Simulation summary

Crystal & Space group & System & Functional & Remark & Result \\
\hline
trigonal Eu2O2S & P-3m1, no. 164 & - & r2SCAN+U & - & energy of the trivalent state relative to the divalent state -2.17 eV per ion; volume contraction on going from the divalent to the trivalent state 10.1 % \\
NiMnO(AsO4) & C2/c & - & r2SCAN+U & the magnetic order is undecided & site magnetic moment (max.) 3.44 μ_B; net magnetization 0.25 T; ferromagnetic stabilization energy relative to the lowest competing magnetic order -8 meV per magnetic atom \\
tetragonal BaThOs4P4 & P4/mmm, no. 123 & - & DFT-r2SCAN & - & cell volume per atom 19 Å³ per atom \\
monoclinic MgS2O7 & C2, no. 5 & - & DFT-PBE & - & density 2.64 g/cm^3; E_coh 4.55 eV per atom \\
Bi2Ge2As2Se3 & P-3m1 & - & r2SCAN+D4 & - & density 6.54 g/cm^3; E_hull (compound itself excluded from the hull) 55 meV/atom; electronic density of states at the Fermi level N(EF) 0.02 per eV per atom \\
tetragonal Li2MnPt2 & I4/mmm, no. 139 & - & DFT-r2SCAN & - & formation energy -0.6 eV per atom \\
rhombohedral InSeI & R3m, no. 160 & - & r2SCAN+rVV10 & - & calculated difference between the minimum direct gap and the fundamental band gap of the freestanding monolayer 0.00 eV; isolated-layer ionization energy IE (work function if metallic) 5.49 eV; vacuum-level shift from one side of a freestanding layer to the other 0.54 eV; calculated band gap increase from bulk to freestanding monolayer 0.29 eV; isolated-layer net areal moment density m/A 0 μB per nm² \\
cubic HfMnIr2 & Fm-3m, no. 225 & double counting: fixed, kelvin: 600 & PBEsol+DMFT at 600 K with a fixed double counting & - & DMFT magnetic-ion character of the band-edge states (lesser of the two edge values, 0 if there is no gap or a broad band defines it) 0.0 % \\